Calculated properties

We ran r²SCAN+D3(BJ) on SiH8 (I-4m2) (at 0.5 GPa) (remark: without LO-TO splitting) and found that its highest zone-center phonon is 4374 cm-1.

We ran r²SCAN+rVV10 on Pt2 Se10 Sn2 Ta1 (P-3m1, No. 164) and found that its density of states within about 0.4 eV of the Fermi level is 0.199 states/eV per atom.

When Al4 Co1 Pt1 Rh2 (R-3m, No. 166) is calculated with MACE-MPA-0 (machine-learned potential), the bulk modulus is 195 GPa.

We ran HSE06 on Ca1 O2 Sr1 (P-3m1, No. 164) (P-3m1 order with 12% unlike pairs) and found that its formation energy is -2.7 eV/atom.

When Ca2 O8 Ti1 Y3 (Cm, No. 8) is calculated with r2SCAN, the mean distance from the Ti site to its 6 nearest neighbours is 2.112 Å.

We ran SOGGA11 on MgZrZn (P4/nmm) (+1.5% shear strain between [100] and [001]) and found that its density of states within about 0.2 eV of the Fermi level is 0.613 states/eV per atom, its energy relative to the unstrained cell is 0.724 meV/atom and its shear stress is 0.735 GPa.

We ran HSE06 on In2B2As3Bi (Fmm2) (remark: doubtful: it includes the strain energy of another functional's geometry) and found that its formation energy is 0.3 eV/atom.

We ran r2SCAN on Co2 In3 Ni1 (I4/mmm, No. 139) (I4/mmm order with 56% unlike pairs) (remark: doubtful: it includes the strain energy of another functional's geometry) and found that its formation energy is 0.1 eV/atom.

When Mg4 Se5 Zn1 (R-3m, No. 166) (on the lattice of Cd4ZnSe5) is calculated with LDA, the calculated smallest direct gap is 1.234 eV.

When Na2 Sc1 Te4 Y1 (P2/m, No. 10) is calculated with r2SCAN, the formation energy is -1.5 eV/atom.

We ran AK13 on AlSiTe3 (C2/m) and found that its mean electronic relative permittivity is 8.160 and its long-wavelength refractive index (mean over directions) is 2.857.

When WMoSSe3 (P21/m) (at 1 GPa) is calculated with r²SCAN+D3(BJ), the longest distance from Mo to its first shell of neighbours is 2.532 Å and the change in volume is -2.075 %.

When Al2 O5 Sn1 (Pnnm, No. 58) is calculated with vdW-DF2 (remark: doubtful: it includes the strain energy of another functional's geometry), the formation energy is -2.5 eV/atom.

When Ba2Nb5O9 (P4/mmm) (+2.25% biaxial strain in the (100) plane, other dimensions held) is calculated with r2SCAN, the density of states within about 0.4 eV of the Fermi level is 0.181 states/eV per atom, the energy relative to the unstrained cell is 18.12 meV/atom and the mean in-plane stress, positive in tension is 9.042 GPa.

When Ba3GeAlSn2 (Imm2) (-1.5% uniaxial strain along [100]) is calculated with HISS, the volume is 34 Å³/atom.

We ran HISS on Co1 Ga1 Ru1 Ta1 (F-43m, No. 216) (+2% biaxial strain in the (111) plane, other dimensions held) and found that its calculated band gap is 0.0 eV.

When Ca1 Ir1 Mg2 (Cmcm, No. 63) (-0.5% biaxial strain in the (001) plane) is calculated with r2SCAN, the longest distance from Ir to its first shell of neighbours is 3.026 Å and the strain normal to the (001) plane is 0.406 %.

When Cr1 Pt5 (P4/mmm, No. 123) is calculated with vdW-DF2, the density of states within about 0.2 eV of the Fermi level is 1.497 states/eV per atom, the spin polarisation near the Fermi level is 9.76 % and the largest spin moment on one atom is 0.996 μB.

We ran LDA on Ir1 Li2 Mg1 (I4/mmm, No. 139) and found that its lowest optical phonon at the zone centre (negative if imaginary) is 130.5 cm⁻¹.

We ran r2SCAN on Ge2 Pb3 S1 Se4 (R3m, No. 160) (on the lattice of Pb3Sn2SSe4) and found that its calculated band gap is 0.9 eV.

We ran MACE-MPA-0 (machine-learned potential) on Ag1 Cu1 Ga2 O4 (P-6m2, No. 187) and found that its formation energy is -1.4 eV/atom.

We ran PET-OMat-S (machine-learned potential) on FePd4Co4 (C2/m) and found that its lowest optical phonon at the zone centre (negative if imaginary) is 82.45 cm⁻¹.

When Sb3Ga3P2As4 (P3m1) is calculated with PET-MAD-S 1.6 (machine-learned potential) (remark: doubtful: it relaxed to a cell whose proportions differ from the given one's by over 8%; without LO-TO splitting), the highest zone-center phonon is 342 cm-1.

We ran r2SCAN on Mo2 Ni1 Rh1 (Pmmn, No. 59) (+2.25% biaxial strain in the (001) plane) and found that its calculated band gap is 0.0 eV.